Simulation summary

Within ωB97X-D3(BJ), gaseous YCp2H⁺ (doublet, rearranged, cation of: bis(cyclopentadienyl)hydridoyttrium) is found to have a distance between the closest pair of yttrium and carbon atoms of 2.453 angstrom and a distance between the closest pair of yttrium and hydrogen atoms of 2.470 angstrom.